With WC, we obtain for Pt substituting for Pd in PdTe2 [Pa-3] (1 in 8) (remark: doubtful: it includes the strain energy of another functional's geometry) a substitution energy of 0.20 eV.
With LDA, we obtain for a Mg dopant on a Si site (site 3 of 5) in ordered Sn0.375Si0.625 [P3m1, No. 156] (1-in-20 replacement) a substitution energy of 1.18 eV.